DFT results

Compound & System & Method & Remark & Specific resistance added to the clean boundary's [fΩ m²] & Specific resistance [fΩ m²] & Mean electron reflection probability [%] & Landauer conductance per area [×10¹⁵ S/m²] \\
\hline
B at the Σ7 STGB (boundary plane (21$\bar{3}$0), tilt axis [0001]) in hcp Ru & at interstitial sites, 3.28 atoms nm⁻² of solute & r2SCAN + Landauer transport & this method missed its lab check on pure metals' clean boundaries; the solute changed the boundary's structure; may not be converged & 0.16 & 0.735 & 51.8 & 0.7051 \\